(2×1) phase of H-covered Si(001), band of the Si-H stretch of SiH bonded to three Si (2 modes per cell) at the reacting site after the step H* + H* → H2(g) (with one atom from each of two neighbouring top atoms that aren't dimerised (SiH-H and SiH-H); each site atom also has an outer H), 2.4 nm² cell | rev-vdW-DF2 (remark: not checked against measurements; the product may have lower forms) | infrared intensity per cell for polarization perpendicular to the surface: 34 km/mol